Q: What does optB88-vdW give for the (001) surface of ZrTi4N5 in Immm (7.6 Å thick)?
A: The density of states within about 0.2 eV of the Fermi level is 0.560 states/eV per atom.